Calculated properties

DFT (r2SCAN) predicts that titanium at the tantalum position in tetragonal TaNi9Sb2 (P4/mmm) (1 out of 4) has a substitution energy of -0.6 eV.
DFT (r2SCAN) predicts that chlorine at the selenium position in rhombohedral KBiSeTe (R3m) (1 out of 7) (remark: doubtful) has a substitution energy of -0.4 eV.
DFT (r2SCAN) gives copper at the palladium position (12-fold site) in tetragonal Pd5InGe (P4/mmm) (1 out of 20) a substitution energy of 0.4 eV.
DFT (r2SCAN) predicts that S substituting for P in CaFeIrP2 (I-4m2) (1 in 10) (remark: doubtful: the cells may differ in a second way, such as a distortion that only some of them made, so their differences needn't come from the stated change) has a substitution energy of 0.7 eV.
rev-vdW-DF2 gives antimony at the aluminum position in V2AlC MAX phase (P63/mmc) (1 out of 8) (remark: doubtful: it includes the strain energy of another functional's geometry) a substitution energy of 0.8 eV.
r2SCAN+rVV10 gives ruthenium at the cobalt position in monoclinic Hf4CoBi2 (C2/c) (1 out of 4) (remark: doubtful: it includes the strain energy of another functional's geometry) a substitution energy of -0.5 eV.
DFT (PBEsol) predicts that Ga substituting for B (site 4 of 5) in In2B5N7 (Cm) (1 in 15) has a substitution energy of 1.4 eV.
r2SCAN+SOC predicts that magnesium at the aluminum position (next to 4 P) in monoclinic Ga3Al2P4Sb (Cm) (1 out of 6) has a substitution energy of 0.5 eV.
DFT (PBEsol) predicts that cobalt at the silicon position in chalcopyrite MgSiAs2 (I-42d) (1 out of 10) (remark: doubtful) has a substitution energy of 1.8 eV.
vdW-DF2 predicts that platinum at the indium position in epsilon-In2S3 (1 out of 12) (remark: doubtful: it includes the strain energy of another functional's geometry) has a substitution energy of 1.3 eV.
DFT (PBEsol) gives Al substituting for Si in Li2SiO3 (Cmc21) (1 in 6) a substitution energy of 2.8 eV.
hybrid DFT (HSE06) gives Mn substituting for Mo in WMoSi2 (P4mm) (1 in 8) (remark: doubtful: it includes the strain energy of another functional's geometry) a substitution energy of 2.4 eV.
DFT (PBEsol) predicts that antimony at the silicon position (site 3 of 5) in monoclinic Si5C (P2/m) (1 out of 20) has a substitution energy of 0.8 eV.
HSE06+D3(BJ) predicts that chlorine at the sulfur position (site 5 of 5) in monoclinic Sn4S5SeTe2 (Pm) (1 out of 10) has a substitution energy of -0.2 eV.
vdW-DF3-opt2 predicts that tungsten at the lead position in plattnerite (PbO2) (1 out of 8) has a substitution energy of -5.5 eV.
MS0 predicts that strontium at the calcium position in rhombohedral Ca2Rh3Pt (R-3m) (1 out of 8) (remark: doubtful: it includes the strain energy of another functional's geometry) has a substitution energy of 0.6 eV.
vdW-DF3-opt1 predicts that copper at the aluminum position (3-fold site) in hexagonal Mg3FeAl9Si5 (P-62m) (1 out of 18) (remark: doubtful: it includes the strain energy of another functional's geometry) has a substitution energy of 0.3 eV.
DFT (LDA) predicts that barium at the lanthanum position in tetragonal LaPd5P (P4/mmm) (1 out of 4) (remark: doubtful: it includes the strain energy of another functional's geometry) has a substitution energy of 2.1 eV.
DFT (r2SCAN) predicts that arsenic at the nitrogen position (site 2 of 2) in monoclinic LiCaGaN2 (P21/c) (1 out of 16) has a substitution energy of 2.1 eV.
HSE06+D3(BJ) predicts that I substituting for S (site 3 of 8) in NbSn3S8 (P3m1) (1 in 24) (remark: doubtful: the cells may differ in a second way, such as a distortion that only some of them made, so their differences needn't come from the stated change) has a substitution energy of 0.9 eV.
hybrid DFT (HSE06) predicts that iridium at the cobalt position in cubic ScHfRuCo (F-43m) (1 out of 8) (remark: doubtful: the cells may be in different spin or electronic states, so their differences needn't come from the stated change) has a substitution energy of -5.8 eV.
hybrid DFT (HSE06) gives nickel at the zinc position in ilmenite-type ZnGeO3 (R-3) (1 out of 8) a substitution energy of 0.1 eV.
DFT (r2SCAN) predicts that aluminum at the mercury position (site 1 of 2) in rhombohedral Cd4Hg2SSe5 (R3) (1 out of 4) has a substitution energy of -0.9 eV.
DFT (r2SCAN) predicts that Mo substituting for V in ScAgV2O7 (C2) (1 in 6) has a substitution energy of 2.5 eV.